Simulation summary

Compound & Symmetry & Case & Method & Remark & Result \\
\hline
wurtzite AlN & - & Mo substituting for Al (Mo$_\text{Al}$), charge 0, spin 1/2, about Cs symmetry, nucleus: Al with 4 N at 1.87 to 1.91 Å, 2.84 Å from the atom with the most spin, mean of 2 alike & r²SCAN on HSE06 geometries & the ground state is unsure & quadrupole coupling eQVzz/h of ²⁷Al -3.44 MHz; net spin on the atom (in its Voronoi cell) 0.011 electrons \\
α-Al2O3 & R-3c & Cl on O's site next to F on O's site, charge -1, spin 1/2, about C1 symmetry, nucleus: Al with 1 F at 1.80 Å, 2 O at 1.87 to 1.94 Å and 1 Cl at 2.43 Å, part of the defect and with the most spin & HSE06 & this charge is never the stable one & quadrupole coupling eQVzz/h of ²⁷Al -8.02 MHz; field-gradient asymmetry η 0.67; net spin on the atom (in its Voronoi cell) 0.256 electrons; net s spin on the atom (in its PAW sphere) 0.003 electrons; net p spin on the atom (in its PAW sphere) 0.109 electrons; net d spin on the atom (in its PAW sphere) 0.023 electrons \\